{"compound": "h-BN", "space_group": "No. 194", "system": "B-site Mn", "method": "r2SCAN+rVV10", "local magnetic moment on the Mn atom in charge state -1, within its PAW sphere [μ_B]": 4.04, "local magnetic moment on the Mn atom in charge state -2, within its PAW sphere [μ_B]": 3.69}
{"compound": "hexagonal GaN", "system": "Ga-site Mn", "method": "r²SCAN", "local magnetic moment on the Mn atom in charge state 0, within its PAW sphere [μ_B]": 3.63, "local magnetic moment on the Mn atom in charge state -1, within its PAW sphere [μ_B]": 4.28}
{"compound": "anatase TiO2", "space_group": "No. 141", "system": "Mn interstitial", "method": "r²SCAN", "remark": "a lower state may be missing", "local magnetic moment on the Mn atom in charge state +5, within its PAW sphere [μ_B]": 1.98, "local magnetic moment on the Mn atom in charge state +4, within its PAW sphere [μ_B]": 2.68, "local magnetic moment on the Mn atom in charge state +3, within its PAW sphere [μ_B]": 3.55, "local magnetic moment on the Mn atom in charge state +2, within its PAW sphere [μ_B]": 3.18}
{"compound": "4H-SiC", "system": "C-site Mn, on the 2a site with 4 Si neighbours at a mean 1.89 Å", "method": "r²SCAN", "local magnetic moment on the Mn atom in charge state 0, within its PAW sphere [μ_B]": 1.14}